formula & symmetry & method & states at the Fermi level [per eV per atom] \\
\hline
Sr2Pt6GeAs & C2/m & r2SCAN & 0.33 \\
CaIr2Ga5 & Immm & r2SCAN & 0.35 \\